{"formula": "NH3 adsorbed on Ru(0001) precovered with 2.9 tmm per nm²", "case": "1.02 nm² cell, tmm: trimethylenemethane", "xc": "rev-vdW-DF2", "d_min(N–Ru), adsorbate N to surface Ru [Å]": 2.18, "d(N–H) in the adsorbate [Å]": 1.02}
{"formula": "(01-12) surface of α-AlF3 at its hexacoordinate site", "case": "ligand transfer F* + GeCl4 → Cl* + GeFCl3, which hands Cl to a top Al atom (originally bonded to 6 F), cell area 1.92 nm²", "xc": "HSE06-D3(BJ)//r2SCAN+rVV10", "remark": "not checked against measurements", "E_ads of the reactant prior to reaction (more negative = stronger binding) [eV]": -0.66, "energy of the separated products relative to the separated reactants [eV]": 0.42, "energy of reaction from the isolated reactants to the adsorbed products, without desorption [eV]": -0.86, "E_des of the gaseous product [eV]": 1.28}
{"formula": "heavily zirconium-doped ZnO (P63mc, 2.78% of the zinc replaced, 1.2×10²¹ dopant atoms/cm³)", "case": "neutral dopants arranged periodically, fixed undoped r2SCAN cell, without spin-orbit interaction", "xc": "HSE06 on r2SCAN geometries", "remark": "this method missed its lab check", "optical bandgap increase with EF raised rigidly in the undoped host bands to give the same electron count [eV]": 1.887, "optical mass m_opt of the unperturbed host bands filled to the same electron concentration [m0]": 0.533, "unscreened plasma frequency ħω_p (rigid-band model of the undoped host, same electron density) [eV]": 2.47}
{"formula": "amorphous InGaZnO4 with a low mass density of 5.24 g cm⁻³", "case": "In atom (bonded to 5 O; to 6 O without the defect; 3.52 Å from the defect) at an O vacancy (charge 0; the missing O was bonded to 1 Ga and 2 Zn; nearest metals Ga at 1.4 Å, Zn at 1.6 Å, Zn at 2.4 Å, Zn at 3.2 Å and In at 3.5 Å)", "xc": "HSE06 on r2SCAN geometries", "remark": "such values missed their lab check, which had only other elements; a learned potential made the glass", "C_Q(¹¹⁵In) [MHz]": -217}
{"formula": "hcp Ru(0001) / 3 atomic planes of Ta-terminated rock-salt TaN(111) / CsCl-type NiAl(110) junction", "case": "bottom-to-top order, 21:16:11 commensurate interface supercell (surface cells per layer), max. strain 2.9%, layer-to-layer twist of close-packed rows 11°, then 11°", "xc": "PBEsol + Landauer transport", "remark": "the same calculation in r2SCAN missed its lab check on sharp joins of pure metals; an idealized interface", "areal resistance [fΩ m²]": 1.45, "mean electron reflection probability for incidence from the lower Ru [%]": 73.6, "average electron reflection probability on incidence from the upper NiAl [%]": 56.3, "Landauer conductance divided by cross-sectional area [×10¹⁵ S/m²]": 0.4474}
{"formula": "RP-structured Sr5Ti4O13", "case": "stress-free, space group Ccce, the ideal Ruddlesden-Popper cell's axes a ≤ b, single domain at 0 K and fixed strain", "xc": "LDA", "remark": "the same calculation in r2SCAN+rVV10 missed its lab check; functionals disagree over twofold along one direction; functionals disagree on whether it's polar; the soft mode is very sensitive to the pseudopotentials", "static k-value in the a direction": 288, "static permittivity in the b direction": 288, "static dielectric tensor component εcc": 44.3}
{"formula": "reaction cyclo[CH(Si)CHCHCHCH]* → (Cp)* + Si* on Si/Ti-terminated C54-TiSi2(131) (axes a < b < c)", "xc": "harmonic transition-state theory on rev-vdW-DF2", "remark": "this method missed its lab check on barriers; the saddle is mainly another motion than the bond's breaking", "log10 of the forward rate coefficient in s⁻¹ at 200 °C": 11.0, "log10 of the forward rate coefficient in s⁻¹ at 300 °C": 11.2, "log10 of the forward rate coefficient in s⁻¹ at 400 °C": 11.4, "base-10 logarithm of the per-site reverse rate constant in s⁻¹ at 300 °C and unit coverages": 2.1}
{"formula": "hydrogen-occupied oxygen vacancy (one H) in a-In-Ga-Zn-O, metal atomic ratio In:Ga:Zn = 3:1:1", "case": "Ga–H–In bridge in charge state +1, Ga–H 1.67 Å, H–In 2.06 Å, min. H···O separation 2.52 Å", "xc": "r2SCAN", "remark": "a learned potential made the glass; this method's wavenumbers just missed their lab check", "highest harmonic vibrational frequency of H [cm⁻¹]": 1498, "Bader net charge on hydrogen [e]": -0.49}
{"formula": "gas-phase reaction SeH(NEtMe) → Se + HNEtMe", "xc": "r2SCAN-D4//PBE0-D3(BJ)", "remark": "not checked against measurements", "ΔH_298K for the reaction [kJ mol⁻¹]": 131.9}
{"formula": "the gas-phase reaction CH3N(CH3)CHCHN(CH3)CH3 → CH3N(CH3)CHCHNCH3 + CH3", "xc": "r2SCAN+rVV10//PBE0-D3(BJ)", "ΔH_298K of reaction [kJ mol⁻¹]": 209.4}
{"formula": "gas-phase dissociative electron attachment e⁻ + TeH(tBu) → Te(tBu) + H⁻", "xc": "B2GP-PLYP-D3(BJ)//ωB97X-D3(BJ)", "remark": "not checked against measurements", "thermochemical onset at 0 K [eV]": 2.13}
{"formula": "tungsten", "sg": "Im-3m", "case": "Zr solute–vacancy exchange jump into a neighboring W site, hop length 2.74 Å, hop vector (0.5, 0.5, 0.5) in units of the lattice vectors a, b, c", "xc": "LAK + a wind-force scattering model", "remark": "the same calculation in r2SCAN missed its lab check; its sign is often wrong in transition metals", "electromigration wind-force coefficient K, Z*_wind × ρ, with j parallel to the jump vector (negative = force in the direction of electron flow) [μΩ-cm]": 26}
{"formula": "TaB2", "sg": "P6/mmm", "case": "Cu migration by the interstitial mechanism", "xc": "optB86b-vdW on r2SCAN geometries", "remark": "not checked against measurements", "barrier to long-range 3D migration [eV]": 3.32, "formation energy of the highest transition state for Cu migration, referenced to bulk Cu [eV]": 9.13, "ΔE (true interstitial − most stable form, on a host atom's site) [eV]": 3.05, "migration barrier for purely interstitial diffusion, without occupying a host lattice site [eV]": 0.27}
{"formula": "first intermediate in the aqueous cleavage of the Si-O bond of Si(OH)3-OB(OH)3⁻ (a cluster model of borosilicate glass) by H3PO4", "case": "3 further explicit waters, etchant at 1 mol/L, associative path; at this point: adduct", "xc": "ωB97M-V/SMD//B3LYP-D4", "Wiberg bond order (WBO) of the silicon–oxygen bond to the leaving group": 0.66, "IAO net charge q(Si) of the central atom [e]": 1.86, "net atomic charge of the leaving O from IAO population analysis [e]": -0.87}
{"formula": "amorphous In-Ga-Zn-O (In:Ga:Zn = 1:4:1)", "case": "Ga atom (bonded to 6 O at 1.92 to 2.07 Å), sample 1, generated by quenching, no defect introduced", "xc": "r2SCAN with semicore states", "remark": "such values missed their lab check; a learned potential made the glass", "C_Q (e²qQ/h) of ⁷¹Ga [MHz]": -9.4}
{"formula": "HN(CH3)2* on Si-terminated TiSi(210) (cell axes b < c < a)", "xc": "RPBE//rev-vdW-DF2", "remark": "the same calculation in rev-vdW-DF2 missed its lab check on binding energies", "Gibbs free energy change on adsorption (harmonic) at 200 °C and 10 Pa [eV]": 0.67, "Gibbs free energy change on adsorption (harmonic) at 300 °C and 10 Pa [eV]": 0.92, "Gibbs free energy change on adsorption (harmonic) at 400 °C and 10 Pa [eV]": 1.17}
{"formula": "cobalt", "sg": "P6_3/mmc", "case": "densely packed steps that alternate between A and B on the (0001) facet, stepped (01-14) face without reconstruction, monolayer steps, 4.2 Å terrace width, two alternating step edges averaged", "xc": "PBEsol", "step relaxation energy per period (unrelaxed minus relaxed) [meV]": 44, "broken-bond count per step-edge repeat length (terrace contribution subtracted, neighbour cut-off 2.92 Å)": 2, "repeat distance along the step [Å]": 2.45, "step height h [Å]": 1.98}
{"formula": "methylated amorphous SiO2 with 2.8 × 10¹⁴ Si-CH3/cm² and 1.4 × 10¹⁴ OH/cm² (SiOCH model)", "case": "reaction O-H* + B2H6 → O-BH2* + BH3* + H2 (with further changes of bonds), supercell area of 1.45 nm²", "xc": "HSE06-D3(BJ)//r2SCAN+rVV10", "remark": "r2SCAN+rVV10 missed its lab check on barriers; one patch of a glass that a learned potential made; other bonds change too; the slab may have a lower form", "activation barrier relative to the adsorbed state [eV]": 1.18, "transition-state energy relative to the separated reactants [eV]": 0.71}
{"formula": "solid Ga(C11H24N3)3 (C11H24N3 has SMILES CCN(CC)C(=NC(C)C)[N-]C(C)C)", "case": "molecular solid, C2/c, 2 f.u. per primitive cell, assumed isostructural with the indium analogue", "xc": "r2SCAN+rVV10//rev-vdW-DF2", "remark": "the same calculation in rev-vdW-DF2 missed its lab check on differences between like compounds", "sublimation energy excluding zero-point and thermal contributions [kJ mol⁻¹]": 166.0, "sublimation enthalpy at 298 K, estimated as the static lattice energy magnitude minus 2RT [kJ mol⁻¹]": 161.1}
{"formula": "wet-etch step in which aqueous F⁻ breaks the Si-O bond of the SiO2 cluster model Si(OH)F2-OSiH3", "case": "with 2 extra explicit water molecules and 1 M etchant, via an associative route", "xc": "ωB97M-V/C-PCM//B3LYP-D4", "remark": "this method missed its lab check; the change with temperature is unreliable", "decadic logarithm of the Eyring–Polanyi rate per bond in s⁻¹ at 80 °C with etchant at 1 mol dm⁻³": 0.9}
{"formula": "monoclinic P21/c Hf0.5Zr0.5O2 doped with 6.25% Si on the cation sites", "case": "film constrained in plane to the (001) net of the polar phase, biaxially strained by +1%, own lowest-energy orientation, alloy modeled by one Hf15Zr15Si2O64 SQS", "xc": "r2SCAN+rVV10", "effective number of nearest neighbors of Si": 4.4, "average bond distance of Si to its bonded neighbors [Å]": 1.720, "effective number of nearest neighbors of Hf": 6.5, "average bond distance of Hf to its bonded neighbors [Å]": 2.114, "effective number of nearest neighbors of Zr": 6.5, "average bond distance of Zr to its bonded neighbors [Å]": 2.126}
{"formula": "amorphous In-Ga oxide (In:Ga = 1:1)", "case": "O atom (of a hydroxyl; neighbours Ga at 1.90 Å (which has 4 O), Ga at 1.90 Å (4 O); H at 1.002 Å; 1.0 Å from the defect) at an O vacancy holding two H (charge +2; as one H on metal and a hydroxyl; the missing O was bonded to 1 In and 2 Ga; nearest metals In at 2.0 Å, Ga at 2.2 Å, Ga at 2.2 Å, Ga at 3.2 Å and In at 3.3 Å)", "xc": "HSE06 on r2SCAN geometries", "remark": "such values missed their lab check; a learned potential made the glass; the structure isn't a minimum in HSE06", "¹⁷O C_Q [MHz]": 6.18, "quadrupolar asymmetry": 0.29}
{"formula": "the aqueous cleavage of the Ge-O bond of GeCl(OH)2-OGeH3 (a cluster model of GeO2) by HCl", "case": "3 further explicit waters, etchant at 1 mol/L, its parts already together, associative path", "xc": "ωB97M-V/SMD//B3LYP-D4", "remark": "this method missed its lab check; in ωB97M-V/SMD it lies below a neighboring minimum, so is no barrier from that side", "Gibbs free energy of the second transition state (H transfer) relative to the separated reactants at 25 °C [kJ mol⁻¹]": 21.5}
{"formula": "Al(N(CH3)3) adsorbed on Al-terminated RuAl(100)", "xc": "rev-vdW-DF2", "nearest-neighbor distance from adsorbate Al to surface Al [Å]": 2.70, "d(Al–N) in the adsorbate [Å]": 2.23, "d(C–N) in the adsorbate [Å]": 1.47}